* Ba2ZnAl7 in P-4m2, no. 115, neutral Vac_Ba, relative to the pure elements, supercell of 40 atoms: optPBE-vdW (remark: doubtful: it includes the strain energy of another functional's geometry) formation energy 3.20 eV
* Mg4Rh5Zn in P4/mmm, neutral Mg vacancy (8-fold site), 40-atom cell, from the pure elements: r²SCAN formation energy 3.39 eV
* CuI3 in P-1, no. 2, neutral I_Cu, Cu-rich case, periodic cell with 32 atoms: HSE06 (remark: doubtful: it includes the strain energy of another functional's geometry) formation energy 0.91 eV
* Mn2FeTaO6 in R3, no. 146, neutral Vac_Fe, relative to the pure elements, supercell of 40 atoms: r²SCAN formation energy 2.37 eV
* WMo3S2Te6 in Cm, neutral Te vacancy (site 5 of 6), 24-atom cell, from the pure elements: HSE06 (remark: doubtful: it includes the strain energy of another functional's geometry) formation energy 2.95 eV
* ScPd14Zn in P4/mmm, neutral Zn-on-Pd antisite (site 3 of 5), 32-atom cell, from the pure elements: PBEsol formation energy -1.16 eV
* TaMoCo5Al in Amm2, no. 38, neutral Co_Mo, relative to the pure elements, supercell of 32 atoms: PET-OMat-S (machine-learned potential) formation energy 0.56 eV
* Ca2MgPAs in Cmc21, no. 36, neutral Vac_P, relative to the pure elements, supercell of 30 atoms: HSE06 (remark: doubtful: it includes the strain energy of another functional's geometry) formation energy 4.02 eV
* Sn5Ge11 in P1, no. 1, neutral Vac_Ge (site 11 of 11), Ge-rich case, periodic cell with 48 atoms: LDA (remark: doubtful: it includes the strain energy of another functional's geometry) formation energy 0.84 eV
* Al2TaNbO8 in C2, no. 5, neutral Vac_Al (site 1 of 2), relative to the pure elements, supercell of 24 atoms: r²SCAN formation energy 12.61 eV
* K2AgCoH6 in P-3m1, no. 164, neutral K_i, relative to the pure elements, supercell of 30 atoms: r²SCAN+rVV10 (remark: doubtful: it includes the strain energy of another functional's geometry) formation energy 1.15 eV
* In5GaAs2Sb4 in P1, no. 1, neutral As_Sb (site 4 of 4), relative to the pure elements, supercell of 36 atoms: HSE06 (remark: doubtful: it includes the strain energy of another functional's geometry) formation energy -0.17 eV
* BiSbSTe2 in P1, no. 1, neutral Vac_Sb (6-fold site), relative to the pure elements, supercell of 30 atoms: MACE-MPA-0+D3(BJ) (machine-learned potential) formation energy 1.17 eV
* BaTeI in C2/m, no. 12, neutral I_Te, relative to the pure elements, supercell of 30 atoms: r²SCAN+SOC (remark: doubtful: it includes the strain energy of another functional's geometry) formation energy -0.31 eV
* BaMg9Al3 in P-1, no. 2, neutral Vac_Al (next to 10 Mg), relative to the pure elements, supercell of 26 atoms: HSE06 (remark: doubtful: it includes the strain energy of another functional's geometry) formation energy 0.75 eV
* Ti3InS6 in P-3m1, no. 164, neutral Vac_S (site 2 of 3), relative to the pure elements, supercell of 30 atoms: HSE06 (remark: doubtful: it includes the strain energy of another functional's geometry) formation energy 2.43 eV
* Ba5Ga2Al3Sn in P-6m2, no. 187, neutral Ga_Sn, relative to the pure elements, supercell of 44 atoms: HSE06 (remark: doubtful: it includes the strain energy of another functional's geometry) formation energy 1.47 eV
* NaTi5Se8 in C2/m, no. 12, neutral Vac_Se (site 4 of 4), relative to the pure elements, supercell of 28 atoms: PET-OMAD-S (machine-learned potential) formation energy 2.79 eV
* Ge6SSe4Te in P1, neutral Ge vacancy (site 4 of 6), 24-atom cell, from the pure elements: PET-MAD-S 1.6 (machine-learned potential) formation energy 0.05 eV
* TaMo3 in P4/mmm, neutral Ta-on-Mo antisite (next to 8 Mo), 32-atom cell, Ta-rich: r²SCAN formation energy -0.55 eV
* SrMg5In2 in Immm, no. 71, neutral In_Mg (9-fold site), relative to the pure elements, supercell of 24 atoms: SevenNet-0 (machine-learned potential) formation energy -0.17 eV
* K2YSbS4 in P2/m, no. 10, neutral Vac_S (next to 2 Sb and 1 Y), relative to the pure elements, supercell of 32 atoms: optPBE-vdW (remark: doubtful: it includes the strain energy of another functional's geometry) formation energy 2.87 eV
* WIr2Co in Amm2, no. 38, neutral W_Ir (site 3 of 3), relative to the pure elements, supercell of 32 atoms: SevenNet-0 (machine-learned potential) formation energy 0.11 eV
* Mo3Se3I in R-3, no. 148, neutral Vac_I, relative to the pure elements, supercell of 28 atoms: PBEsol formation energy 2.95 eV
* SrMg6Al2 in P4/mmm, no. 123, neutral Vac_Mg (site 1 of 3), relative to the pure elements, supercell of 72 atoms: r²SCAN+rVV10 formation energy 1.06 eV
* La2Rh4ZnGe3 in P-4m2, no. 115, neutral Vac_La, relative to the pure elements, supercell of 30 atoms: HSE06 (remark: doubtful: it includes the strain energy of another functional's geometry) formation energy 4.45 eV
* Ca2PdCu4Ge3 in P-4m2, no. 115, neutral Ge_i, relative to the pure elements, supercell of 30 atoms: PBEsol formation energy 1.30 eV
* In3GaPAs3 in P1, no. 1, neutral In_P, relative to the pure elements, supercell of 32 atoms: LDA (remark: doubtful: it includes the strain energy of another functional's geometry) formation energy 2.07 eV
* Hf2Rh6C in Fm-3m, no. 225, neutral H_i, relative to the pure elements, supercell of 36 atoms: HSE06 (remark: doubtful: it includes the strain energy of another functional's geometry) formation energy 0.27 eV
* Sc2AgGa in Fm-3m, no. 225, neutral Ga_Ag, relative to the pure elements, supercell of 32 atoms: TM (remark: doubtful: it includes the strain energy of another functional's geometry) formation energy -0.74 eV
* ScRhGa5 in P4/mmm, no. 123, neutral Vac_Rh, relative to the pure elements, supercell of 28 atoms: OFR2 (remark: doubtful: it includes the strain energy of another functional's geometry) formation energy 2.24 eV
* Mg3ZnGa4 in P-1, neutral Zn vacancy, 32-atom cell, from the pure elements: r²SCAN formation energy 0.28 eV